Computed values

Compound; Symmetry; Case; Method; Remark; Result
wet-chemical scission of the zirconium silicate model compound Zr(OSiH3)2(OH)–OSiH3 at its Zr–O linkage by HF combined with H3O⁺ in aqueous medium; -; microsolvated by 3 additional H2O, c(preassociated etchant) = 1 mol/L, entering ligand first adds to the metal center; ωB97M-V/C-PCM//B3LYP-D4; "this method missed its lab check; the metal has fewer neighbors than in many solids, so may react far more easily than its film; the metal may hold too few waters; ωB97M-V's barriers on metals are below measured ones; forms with a further bridge, which can be much lower, were left out"; "Gibbs energy barrier at 25 °C (largest rise from the reactants or any minimum reached first) 27.3 kJ/mol; log10 of the Eyring rate per bond in s⁻¹ (25 °C, 1 mol/L of preassociated etchant) 8.0"
bare NiSi(010), in the setting Pnma, whose b is the shortest axis; -; "S atom (in C4H9S; bonded to C, and to 2 Si of the surface) of reacted BuSH (split into C4H9S (on Si) and H (on Si)), coverage 0.89 per nm²"; r²SCAN ΔSCF on r²SCAN+rVV10 geometries; "not checked against measurements; the thin slab distorts; the surface is metastable, as it has a lower form; other products may be lower"; "core-level S 2p3/2 binding-energy shift (relative to S bonded to H and C in gaseous BuSH, after adding the adsorbate-free surface's work function) -1.56 eV; initial-state part of the S 2p3/2 shift (relative to S bonded to H and C in gaseous BuSH, after adding the adsorbate-free surface's work function) 1.86 eV; final-state (screening) part of the S 2p3/2 shift (relative to S bonded to H and C in gaseous BuSH, after adding the adsorbate-free surface's work function) -3.42 eV"
(2×1)-reconstructed Si(100) carrying one H on every dimer atom and 2.5 adsorbed HF/nm²; -; reaction HF(g) → HF(surface, split or whole), 1.18 nm² surface cell; r²SCAN+rVV10; "this method missed its lab check on metals; a rebuilt layer, which a real surface needn't reach"; mean reaction energy (from 1.7 per nm² up to this coverage) -1.36 eV
MoSi2; No. 139; off-stoichiometric, +0.2 at.% Si; PBEsol + dilute-defect thermodynamics; "the same calculation in r2SCAN missed its lab check on diffusion in compounds; a lower path may exist; may not be converged with the cell's size"; "effective activation energy at 300 °C of diffusion by the Mo vacancy, formation plus migration (in the basal plane) 5.59 eV; effective activation energy at 300 °C of diffusion by the Si antisite-vacancy pair, formation plus migration (in the basal plane) 4.21 eV; effective activation energy at 300 °C of diffusion by the divacancy, formation plus migration (in the basal plane) 6.74 eV; effective activation energy at 300 °C of diffusion by the Mo interstitial, formation plus migration (in the basal plane) 12.16 eV"
CdTe; -; tantalum substituting for cadmium (Ta_Cd); DD-RSH-CAM; "spin-orbit coupling matters here, and is left out; less sure for a partly filled d or f shell"; "transition level above valence band (+2/+1) 0.48 eV; transition level below conduction band (+2/+1) 1.48 eV; transition level above valence band (+1/0) 1.93 eV; transition level below conduction band (+1/0) 0.04 eV"
hydroxylated α-Al2O3(0001) substrate with 5.1 × 10¹⁴ terminal and 5.1 × 10¹⁴ bridging OH groups per cm²; -; "surface O atom (bonded to H and Al, and to Si of the adsorbate; donating an H bond to O; 0.1 Å below the adsorbate-free surface's top heavy atom) beside reacted SiMe3Cl (split into C3H9Si (on O) and Cl (on Al)), adsorbate coverage of 0.73 per nm²"; r²SCAN+rVV10; other products may be lower; "bond length O-H 0.98 Å; bond length O-Al 1.98 Å; bond length O-Si (to the adsorbate) 1.72 Å; hydrogen-bond length from H to its acceptor (donated to O) 2.11 Å"
gaseous ZrCl3(dmae); -; name: trichloro(2-dimethylaminoethoxo)zirconium; G0W0@ωB97X-D3(BJ)//ωB97X-D3(BJ); not checked against measurements; "binding energy of occupied level 13 (counted from the highest, with levels of like energy grouped) 15.5 eV; binding energy of occupied level 14 (counted from the highest, with levels of like energy grouped) 16.2 eV; binding energy of occupied level 15 (counted from the highest, with levels of like energy grouped) 16.8 eV; binding energy of occupied level 16 (counted from the highest, with levels of like energy grouped) 17.6 eV; binding energy of occupied level 17 (counted from the highest, with levels of like energy grouped) 20.2 eV; binding energy of occupied level 18 (counted from the highest, with levels of like energy grouped) 22.0 eV"
Mo2C; No. 60; manganese diffusing interstitially, b > c > a; PBEsol on r²SCAN geometries; -; magnetic moment of Mn (in the lowest state) 0 μB
RuAl; No. 221; Ta randomly substituted for Al, 12% of Al sites, equivalent to 6.1 per 100 total lattice sites; DFT (PBEsol); -; "shortest distance from Ta to the nearest Ta 3.06 Å; shortest distance from Ta to the nearest Al 2.92 Å; shortest distance from Ta to the nearest Ru 2.56 Å; shortest distance from Al to the nearest Al 2.92 Å; shortest distance from Al to the nearest Ru 2.55 Å; shortest distance from Ru to the nearest Ru 2.92 Å"
vapor-phase ligand metathesis of Rh(CH2CHCH2)(CO)2 with In(CH3)3 giving Rh(CH3)(CO)2 and In(CH2CHCH2)(CH3)2; -; -; r²SCAN-D4//ωB97X-D3(BJ); "not checked against measurements; the saddle lies below the separated products"; activation enthalpy at 298 K (from separated reactants, singlet path) 27.5 kJ/mol
amorphous In-Ga-Zn-O (In:Ga:Zn = 2:1:3); -; "Zn atom (bonded to 4 O; 2.85 Å from the defect) at an O vacancy holding two H (charge 0; as two H on metals; the missing O was bonded to 4 In; nearest metals In at 2.2 Å, In at 2.3 Å, In at 2.4 Å, In at 2.8 Å and Zn at 3.0 Å)"; DFT (r2SCAN); "such values missed their lab check; a learned potential made the glass"; "quadrupole coupling C_Q of ⁶⁷Zn 12.8 MHz; field-gradient asymmetry η 0.41"
a-InGaZnO4; -; "O atom (bonded to 1 In, 1 Ga and 2 Zn; 3.64 Å from the defect) at an O vacancy with one H 2.3 Å away (charge +1; as H on metal; the missing O was bonded to 1 In, 1 Ga and 2 Zn; the metals nearest to the vacant site are Ga at 2.0 Å, Zn at 2.2 Å, Zn at 2.4 Å, In at 3.0 Å and Ga at 3.1 Å)"; DFT (r2SCAN); "not checked against measurements; a learned potential made the glass; without the cell's charged background, about 0.2 eV higher per unit of positive charge; with the core hole its sign may differ"; "initial-state O 1s binding-energy shift (relative to its element's mean in the defect-free film) 0.04 eV; initial-state O 1s binding-energy shift (relative to the same atom without the defect) 0.02 eV"
GaN in the flat-layer P6_3/mmc-type hexagonal structure (planarity imposed), 33.3% of cation sites occupied by Gd; -; epitaxially strained to the (0001) plane of the wurtzite phase at -1% biaxial strain, single Ga32Gd16N48 SQS; DFT-LDA; not checked against measurements; energy relative to the wurtzite film 387.0 meV per formula unit
InAl3P4; P-43m; K on In's site, an ordered alloy, in the growth that favours it most, with chemical potentials relative to the elements of -0.84 eV for K and -0.37 eV for In; r²SCAN with HSE06 band edges + a polaron self-interaction correction; not checked against measurements; "formation energy with Fermi level at valence band top (charge -1) 5.33 eV; formation energy with Fermi level in mid gap 4.13 eV"
the reaction Ir(C2H4)2(Cp)* → Ir(C2H4)(Cp)* + C2H4* on Ir(211); -; -; RPBE//rev-vdW-DF2; "an adsorbate's ring lies on the surface, and has nearly left its metal; it probably has a faster way to split; only an estimate, as no saddle converged; further bonds break past the saddle"; activation barrier from the adsorbed reactant 0.31 eV
hydroxylated bixbyite In2O3(111) substrate with 3.4 × 10¹⁴ bridging OH groups/cm²; -; "surface In atom (bonded to 5 O, and to O of the adsorbate; 1.2 Å below the adsorbate-free surface's top heavy atom; In-O 2.09 to 2.48 Å, In-adsorbate O 2.12 Å) beside intact adsorbed HCOOH, adsorbate coverage of 0.56 per nm²"; HSE06 ΔSCF on r²SCAN+rVV10 geometries; at best metastable, as a reacted form is lower; core-level In 3d5/2 binding-energy shift (relative to the substrate's own line) 0.53 eV
the reaction Co(EtCp)* → Co* + (EtCp)* on Co/Si-terminated CoSi2(110); -; -; rev-vdW-DF2; this method missed its lab check; activation barrier from the adsorbed reactant 0.36 eV
monoclinic ZrO2; -; gallium–nitrogen defect pair (Ga_Zr–N_O), charge +1, spin 1/2, on the O site with 3 Zr at a mean 2.09 Å, about C1 symmetry, nucleus: N with 1 O at 1.38 Å, 1 Ga at 1.93 Å and 2 Zr at 2.23 to 2.95 Å, part of the defect and with the most spin; r²SCAN on HSE06 geometries; "this charge is never the stable one; in a test radical the isotropic part was over 25% off the all-electron value"; "isotropic ¹⁴N hyperfine coupling a 59.3 MHz; axial ¹⁴N hyperfine coupling b (A∥ = a + 2b) 41.3 MHz"
bare monoclinic HfO2(001); -; Cl atom (bonded to Cl, and to O and Hf of the surface) of intact adsorbed Cl2, coverage 0.95 per nm²; HSE06 ΔSCF on r²SCAN+rVV10 geometries; "not checked against measurements; the surface is metastable, as it has a lower form; partly dissociated, with a bond stretched by over 18%; at best metastable, as a reacted form is lower; a bond of the surface opens; less sure, as electrons probably drifted into a level that the hole pulls down"; core-level Cl 2p3/2 binding-energy shift (relative to Cl bonded to Cl in gaseous Cl2) -1.06 eV
polar orthorhombic (Pca21) ZrO2 with Y on 3.12% of the cation sites and Cl on 1.56% of the anion sites; -; stress-free, one quasi-random Zr31YO63Cl cell, uniform polarization reversal with the polar and spacer layers swapping roles; r²SCAN+rVV10; "not checked against measurements; the band's highest image may be no saddle; another path to the same state is lower"; switching barrier 98.4 meV per formula unit
Mg/Si co-substituted wurtzite Al0.67Sc0.33N with cation-site fractions of 8.33% Mg and 8.33% Si; -; no applied stress, one quasirandom Al24Sc16Si4Mg4N48 supercell, lowest-energy route found for polarity inversion of 48 f.u., path unconstrained; r²SCAN+rVV10; not checked against measurements; switching barrier 59.0 meV per formula unit
ZnTe; -; hydrogen–hydrogen defect pair (H_i–H_i), charge 0, nearly D2d symmetry, local vibrational mode: the highest of 4, mainly a stretch of H-H; DFT (r2SCAN); -; "harmonic wavenumber 4229 cm-1; harmonic wavenumber (64-site cell, one k-point) 4245 cm-1; harmonic wavenumber (D in place of H at both of the defect's H) 2992 cm-1"
an extra O atom in amorphous W2N; -; mean over cells; DFT (r2SCAN); "not checked against measurements; a site's energy may be too low, if the glass itself settled; a cell of the glass isn't fully settled; the settled glass's own saddles weren't calculated, which makes the barrier unsure; a most stable site has a host atom moved to another place, and a lower one may have been missed; the glass itself settled at a site, which makes this unsure; one hop may have a higher saddle; a learned potential made the glass"; zero-point correction to the activation energy of diffusion 0.00 eV
inward diffusive transport of O at the mixed Si–Ti termination of Ti5Si3(0001); -; θ_O = 10.4 nm⁻² (5 atoms/cell), least-bound adatom, IS: lowest on-surface minimum, FS: lowest subsurface minimum at depth ≤ 2.15 Å, rest of the adlayer still adsorbed; r²SCAN+rVV10 on rescaled rev-vdW-DF2 geometries; "not checked against measurements; the slab may have a lower magnetic state; metastable, as a structure with one of the layer's atoms under the surface lies lower; the saddle leads to a state with another adatom moved"; overall barrier (without zero-point energy) 0.75 eV